Simulation summary

1. nitrided SiO2/Si(001), N atom (bonded to 3 Si at 1.71 to 1.83 Å; 3.4 Å from the defect's centre; 0.4 Å into the amorphous SiO2 from the interface) at a Si dangling bond (backed by three Si) (charge -1; 1.0 Å into the Si from the interface) in a stack: r²SCAN ΔSCF on HSE06 geometries (remark: atoms' shifts narrowly missed their lab check; one small model of the interface) N 1s core-level shift (CLS) referenced to the same atom in the defect-free cell -0.55 eV
2. w-AlN, P-for-Al substitution (PAl), charge 0, atom: N with 1 P at 1.78 Å and 3 Al at 1.91 to 1.97 Å, 1.8 Å from the defect: r²SCAN ΔSCF (remark: such values missed their lab check) N 1s BE shift vs. pristine crystal 0.92 eV, initial-state contribution to the N 1s core-level shift relative to the perfect crystal 1.20 eV, final-state contribution to the N 1s core-level shift relative to the perfect crystal -0.28 eV
3. clean m-HfO2(-111), N atom (bonded to 2 C and Hf, and to Hf of the surface; one of 2 alike) of intact adsorbed Hf(NEtMe)4, coverage = 0.76/nm2: r²SCAN ΔSCF on r²SCAN+rVV10 geometries (remark: not checked against measurements) nitrogen 1s core-level shift (CLS) from the N site with 2 C and one Hf as nearest neighbours in an isolated Hf(NEtMe)4 molecule 0.00 eV, N 1s initial-state shift vs. N bonded to 2 C and Hf in TEMAHf vapor 0.99 eV, screening contribution to the N 1s binding energy shift with respect to N bound to 2 C and Hf in gaseous TEMAH -0.99 eV
4. low-cristobalite SiO2 (101) facet terminated by single silanols at 4.9/nm², N atom (in C12H34HfN4; bonded to H, 2 C and Hf; donating an H bond to O; N-C 1.48 Å, N-Hf 2.30 Å) of reacted Hf(NEtMe)4 (turned into C12H34HfN4 (with H2 from the slab, on O)), coverage = 0.61/nm2: PBEsol ΔSCF on r²SCAN+rVV10 geometries (remark: not checked against measurements; other products may be lower) nitrogen 1s core-level shift (CLS) from the N site with 2 C and one Hf as nearest neighbours in an isolated Hf(NEtMe)4 molecule 2.21 eV
5. adsorbate-free Rh(111), N atom (bonded to H and 2 Si) of intact adsorbed SiMe3(NHSiMe3), coverage = 1.01/nm2: RPBE ΔSCF on r²SCAN+rVV10 geometries (remark: not checked against measurements; at best metastable, as a reacted form is lower) core-level N 1s binding-energy shift (relative to N bonded to H and 2 Si in gaseous SiMe3(NHSiMe3), after adding the adsorbate-free surface's work function) -0.82 eV
6. Mo(110) slab with a p(2×1) array of O adatoms in threefold-coordinated hollows (½ monolayer), N atom (bonded to 2 H and N, and to Mo of the surface; one of 2 alike) of intact adsorbed N2H4, coverage = 0.89/nm2: r²SCAN ΔSCF on r²SCAN+rVV10 geometries (remark: not checked against measurements) N 1s CLS (reference: N bonded to 2 H and N in N2H4 gas, adsorbate-free surface WF added) 0.36 eV, N 1s core-level shift in the initial-state approximation (referenced to N bonded to 2 H and N in gas-phase N2H4, with the pre-adsorption work function added) 3.70 eV, N 1s binding-energy shift due to final-state screening (relative to N with bonds to 2 H and N in N2H4 vapour, after adding the adsorbate-free surface's work function) -3.34 eV
7. BN (F-43m), O on N's site next to interstitial H, charge 0, atom: N with 4 B at 1.53 to 1.59 Å, 1.9 Å from the defect: HSE06 ΔSCF on r²SCAN geometries (remark: such values missed their lab check) N 1s BE shift vs. pristine crystal -0.22 eV
8. α-Al2O3 (R-3c), pair made of a C-for-Al substitution and a N-for-O substitution (CAl–NO), charge 0, atom: N with 1 C at 1.29 Å and 3 Al at 1.94 to 2.14 Å, part of the defect: r²SCAN ΔSCF (remark: such values missed their lab check) N 1s core-level binding energy shift relative to substitutional N on the O site in charge state -1 3.46 eV, N 1s initial-state CLS vs. N_O (q = -1) 3.50 eV, N 1s XPS shift due to final-state effects (referenced to nitrogen substituting for oxygen in the -1 charge state) -0.04 eV